crystal, space group, system, theory, remark, result
orthorhombic AgBF₄, "Pnma, #62", conduction electrons, HSE06 + spin-orbit coupling, -, Seebeck coefficient at 600 K and a carrier concentration of 1e+18 cm⁻³ -522 uV/K; Seebeck coefficient at 600 K and a carrier concentration of 1e+19 cm⁻³ -326 uV/K; Seebeck coefficient at 600 K and a carrier concentration of 1e+20 cm⁻³ -145 uV/K
oP10-CrB₄, -, -, r2SCAN, -, high-frequency edge of the phonon DOS 951 1/cm; average phonon wavenumber 584 1/cm; Debye temperature from the mean phonon frequency 1119 K; maximum phonon gap width Δω_max 73 1/cm; phonon zero-point energy E_ZP 108.5 meV per atom; specific heat c_v at 298 K 0.717 J/(g K)
YRhIn, P-62m, -, r2SCAN, has imaginary modes, most imaginary phonon frequency -21 1/cm; high-frequency edge of the phonon DOS 197 1/cm
monoclinic Cs₂UO₂Cl₄, "C2/m, #12", p-type transport, r²SCAN + spin-orbit coupling, "The holes are so heavy that they may hop rather than move in bands, which the calculation assumes", Seebeck coefficient at 300 K and a carrier concentration of 1e+18 cm⁻³ 766 uV/K; Seebeck coefficient at 300 K and a carrier concentration of 1e+19 cm⁻³ 568 uV/K; Seebeck coefficient at 300 K and a carrier concentration of 1e+20 cm⁻³ 369 uV/K; Seebeck coefficient at 300 K and a carrier concentration of 1e+21 cm⁻³ 169 uV/K
Nb4CoP, P4/mcc, -, r2SCAN, -, a-axis resistivity at 300 K 130 micro-ohm cm; resistivity ρ_c at T = 300 K 97 micro-ohm cm
LaInGeS4, P21, holes, HSE06 + spin-orbit coupling, -, maximum PF/τ at 300 K 8.3 ×10¹⁰ W/(m K² s); maximum PF/τ at 600 K 19 ×10¹⁰ W/(m K² s); maximum PF/τ at 900 K 28 ×10¹⁰ W/(m K² s)
orthorhombic Ca₂Sn, -, p-type transport, HSE06 + spin-orbit coupling, -, Seebeck coefficient at 900 K and a carrier concentration of 1e+18 cm⁻³ -29 uV/K; Seebeck coefficient at 900 K and a carrier concentration of 1e+19 cm⁻³ 145 uV/K; Seebeck coefficient at 900 K and a carrier concentration of 1e+20 cm⁻³ 162 uV/K; Seebeck coefficient at 900 K and a carrier concentration of 1e+21 cm⁻³ 47 uV/K
Cs2TiCl6, Fm-3m, electrons, HSE06 + spin-orbit coupling, -, maximum PF/τ at 300 K 14 ×10¹⁰ W/(m K² s); maximum PF/τ at 600 K 15 ×10¹⁰ W/(m K² s); maximum PF/τ at 900 K 13 ×10¹⁰ W/(m K² s)
hexagonal HoCuPb, "P6₃mc, #186", -, HSE06, -, 300 K thermoelectric power (TEP) without doping -10 uV/K; 600 K thermoelectric power (TEP) without doping -19 uV/K; 900 K thermoelectric power (TEP) without doping -26 uV/K
monoclinic ZrMo₂O₈, "C2/m, #12", conduction electrons, PBEsol on HSE06 bands + spin-orbit coupling, -, carrier drift mobility (300 K) 20 cm²/Vs; weighted carrier mobility at 300 K 28 cm²/Vs; diffusivity D (T = 300 K) 0.52 cm²/s; momentum relaxation time at 300 K 12 fs; acoustic phonon contribution to resistivity (to the nearest 5%) 15; 300 K effective mass for conductivity calculations 1.0 mₑ
monoclinic Al(SO₄)(OH), "C2/c, #15", -, HSE06, -, ε_inf 2.55; index of refraction 1.60; refractive index anisotropy (Δn) 0.031; normal-incidence reflectivity from ε_∞ 0.053; electronic polarizability volume 6.24 Å³ per formula unit
orthorhombic K₈Bi₂Se, "Immm, #71", -, r²SCAN+rVV10, -, potassium phonon band centre 94 1/cm; bismuth phonon band centre 52 1/cm; selenium phonon band centre 76 1/cm
orthorhombic Sr₃Rh₈B₆, "Fmmm, #69", p-type transport, r²SCAN + spin-orbit coupling, "The undoped crystal's own electrons and holes change the coefficient by 10 μV/K or more up to 10²¹ per cm³ at 300 K, up to 10²¹ at 600 K and up to 10²¹ at 900 K, and the second set's often at heavier doping and lower temperature too. Those values, of which some even have their sign reversed, hang on the overlap, and on giving electrons and holes the same relaxation time. r2SCAN can close a real gap. HSE06 gives these bands no gap", Seebeck coefficient at 900 K and a carrier concentration of 1e+18 cm⁻³ 2 uV/K; Seebeck coefficient at 900 K and a carrier concentration of 1e+19 cm⁻³ 2 uV/K; Seebeck coefficient at 900 K and a carrier concentration of 1e+20 cm⁻³ 2 uV/K; Seebeck coefficient at 900 K and a carrier concentration of 1e+21 cm⁻³ -4 uV/K
tetragonal Rb₃PdF₅, "P4/mbm, #127", p-type transport, HSE06 + spin-orbit coupling, "The holes are so heavy that they may hop rather than move in bands, which the calculation assumes", Seebeck coefficient at 600 K and a carrier concentration of 1e+18 cm⁻³ 839 uV/K; Seebeck coefficient at 600 K and a carrier concentration of 1e+19 cm⁻³ 641 uV/K; Seebeck coefficient at 600 K and a carrier concentration of 1e+20 cm⁻³ 442 uV/K; Seebeck coefficient at 600 K and a carrier concentration of 1e+21 cm⁻³ 241 uV/K
K2NiF4-type Ba₂SnO₄, -, at 300 K, r2SCAN, -, "lattice thermal conductivity κ_L in the a direction 6.7 W/(m K); κ_L,b 6.7 W/(m K); κ_L along c 5.0 W/(m K)"
rhombohedral Ag₃AsO₄, "R3c, #161", -, r2SCAN, -, maximum longitudinal piezoelectric modulus e 0.28 C/m2; highest longitudinal piezoelectric charge constant d 14.2 pC/N; largest piezoelectric shear constant d 26.6 pC/N; absolute value of the hydrostatic piezoelectric charge coefficient 0.1 pC/N; maximum longitudinal g coefficient 82.1 mV m/N; maximum thickness-mode electromechanical coupling coefficient k_t² 0.5 %